Computed values

With r²SCAN, averaged at 300 K, we obtain for sulvanite-type copper tantalum selenide a mean hole mass of 0.83 mₑ.